Calculated properties

ScCuO3 (R3c, no. 161) by r2SCAN+U → shear modulus 78 GPa, Young's modulus 204 GPa
Ir8Mn (I4/mmm, no. 139) by r2SCAN meta-GGA → shear modulus 211 GPa, Young's modulus 522 GPa
SnSr4Te5 (C2/m, no. 12) by r2SCAN+rVV10 → shear modulus 23 GPa, Young's modulus 58 GPa
Sn2Rb2O3 (Pnma, no. 62) by r2SCAN meta-GGA → shear modulus 9 GPa, Young's modulus 23 GPa
RuLa2N3 (C2/c, no. 15) by r2SCAN+rVV10 → shear modulus 73 GPa, Young's modulus 190 GPa
Ta3Ir4Al (P4/mmm) by r2SCAN meta-GGA → shear modulus 127 GPa, Young's modulus 332 GPa
ditantalum silicide (I4/mcm, no. 140) by GGA-PBEsol → shear modulus 120 GPa, Young's modulus 306 GPa
K2SiN2 (Ibam, no. 72) by r2SCAN meta-GGA → shear modulus 21 GPa, Young's modulus 55 GPa